Computed values

orthorhombic Ta3Fe6ZnGeSb [Imm2] / DFT (r2SCAN) / magnetic moment: 0.0 μB/atom
orthorhombic YZr2Te3 [Pmm2] / r2SCAN+rVV10 (remark: the magnetic order is undecided) / maximum local magnetic moment: 0.21 Bohr magnetons / μ0M: 0.00 T / absolute value of the spin polarization at EF: 24 % / energy of the lowest non-ferromagnetic order relative to the ferromagnetic state: -1 meV per magnetic atom